{"compound": "TiCo4Au", "space_group": "F-43m", "method": "DFT (r2SCAN)", "saturation magnetization [T]": 0.91, "spin polarisation at the Fermi level [%]": -43}
{"compound": "cesium sodium cerium bromide Cs₂NaCeBr₆", "space_group": "Fm-3m", "method": "r2SCAN+U", "saturation magnetization [T]": 0.030}
{"compound": "Zr-Cr compound ZrCr₃", "space_group": "R-3m", "method": "DFT (r2SCAN)", "saturation magnetization [T]": 0.46, "spin polarisation at the Fermi level [%]": -49}
{"compound": "cesium potassium rhenium fluoride CsKReF₆", "space_group": "P-31c", "method": "DFT (r2SCAN)", "saturation magnetization [T]": 0.17}
{"compound": "Fe8Sn2B3", "space_group": "Pmmn", "method": "DFT (r2SCAN)", "saturation magnetization [T]": 1.42, "spin polarisation at the Fermi level [%]": -47}
{"compound": "yttrium manganese silicide Y₂MnSi", "space_group": "Amm2", "method": "DFT (r2SCAN)", "saturation magnetization [T]": 0.40, "spin polarisation at the Fermi level [%]": -38}
{"compound": "Ca-Ga-Al compound Ca₅GaAl₂", "space_group": "I4/mcm", "method": "DFT (r2SCAN)", "saturation magnetization [T]": 0.007, "spin polarisation at the Fermi level [%]": 8}
{"compound": "manganese iron bromide MnFeBr₄", "space_group": "C2/m", "method": "r2SCAN+U+rVV10", "saturation magnetization [T]": 0.074}
{"compound": "Ti2VPt9", "space_group": "P4/mmm", "method": "DFT (r2SCAN)", "saturation magnetization [T]": 0.12, "spin polarisation at the Fermi level [%]": 40}
{"compound": "Sc-Zn-Al compound ScZnAl", "space_group": "Immm", "method": "DFT (r2SCAN)", "saturation magnetization [T]": 0.034, "spin polarisation at the Fermi level [%]": -10}
{"compound": "C₂₄H₁₈CuN₂O₈", "space_group": "P-1", "method": "r2SCAN+rVV10", "saturation magnetization [T]": 0.022}
{"compound": "sodium scandium uranium sulfide Na₄Sc₃US₈", "space_group": "R-3m", "method": "DFT (r2SCAN)", "saturation magnetization [T]": 0.10, "spin polarisation at the Fermi level [%]": 92}
{"compound": "Ti3P-type La3Ge", "space_group": "P42/n", "method": "DFT (r2SCAN)", "saturation magnetization [T]": 0.039, "spin polarisation at the Fermi level [%]": -8}
{"compound": "Co-Ni-Pd compound Co₂NiPd₆", "space_group": "Fmmm", "method": "DFT (r2SCAN)", "saturation magnetization [T]": 0.66, "spin polarisation at the Fermi level [%]": -61}
{"compound": "Co-Ir compound Co₅Ir", "space_group": "Amm2", "method": "DFT (r2SCAN)", "saturation magnetization [T]": 1.64, "spin polarisation at the Fermi level [%]": -49}
{"compound": "sodium lithium iridium fluoride NaLiIrF₆", "space_group": "P-31c", "method": "DFT (r2SCAN)", "saturation magnetization [T]": 0.10}
{"compound": "strontium europium palladium oxide SrEu₂PdO₅", "space_group": "P4/mbm", "method": "DFT (r2SCAN)", "saturation magnetization [T]": 1.11}
{"compound": "sodium palladium protactinium oxide Na₄Pd₃PaO₈", "space_group": "C2/m", "method": "DFT (r2SCAN)", "saturation magnetization [T]": 0.055, "spin polarisation at the Fermi level [%]": -84}
{"compound": "copper plutonium zirconium sulfide CuPuZrS₄", "space_group": "Imma", "method": "DFT (r2SCAN)", "saturation magnetization [T]": 0.37, "spin polarisation at the Fermi level [%]": 82}
{"compound": "sodium plutonium bromide Na₃PuBr₇", "space_group": "Cm", "method": "r2SCAN+rVV10", "saturation magnetization [T]": 0.13}
{"compound": "Yb(NH₂)₂", "space_group": "I4₁/amd", "method": "DFT (r2SCAN)", "saturation magnetization [T]": 0.018, "spin polarisation at the Fermi level [%]": -89}
{"compound": "copper magnesium manganese oxide CuMgMn₃O₈", "space_group": "C2/m", "method": "r2SCAN+U", "saturation magnetization [T]": 0.65}
{"compound": "Ba-Sc-Mg compound Ba₂Sc₂Mg₁₅", "space_group": "R-3m", "method": "DFT (r2SCAN)", "saturation magnetization [T]": 0.039, "spin polarisation at the Fermi level [%]": 3}
{"compound": "sodium indium iridium oxide Na₂In₂IrO₆", "space_group": "C2/m", "method": "DFT (r2SCAN)", "saturation magnetization [T]": 0.081}
{"compound": "silver scandium chromium oxide AgScCr₂O₇", "space_group": "C2", "method": "r2SCAN+U", "saturation magnetization [T]": 0.16, "spin polarisation at the Fermi level [%]": 100}
{"compound": "V-Pd-Ag compound V₂Pd₈Ag", "space_group": "C2/m", "method": "DFT (r2SCAN)", "saturation magnetization [T]": 0.26, "spin polarisation at the Fermi level [%]": 42}
{"compound": "Zr-Fe-Co compound Zr₂FeCo₃", "space_group": "R-3m", "method": "DFT (r2SCAN)", "saturation magnetization [T]": 0.71, "spin polarisation at the Fermi level [%]": 7}
{"compound": "rubidium scandium plutonium selenide Rb₄ScPu₃Se₈", "space_group": "R-3m", "method": "r2SCAN+rVV10", "saturation magnetization [T]": 0.36}
{"compound": "sodium manganese chromium sulfide NaMn₂Cr₃S₈", "space_group": "R3m", "method": "DFT (r2SCAN)", "saturation magnetization [T]": 0.31}
{"compound": "NaPb2NpBr8", "space_group": "P2/m", "method": "r2SCAN+rVV10", "saturation magnetization [T]": 0.11}
{"compound": "potassium actinium plutonium oxide K₃AcPu₂O₉", "space_group": "P3m1", "method": "DFT (r2SCAN)", "saturation magnetization [T]": 0.091}
{"compound": "CrPTe", "space_group": "P213", "method": "DFT (r2SCAN)", "saturation magnetization [T]": 0.57}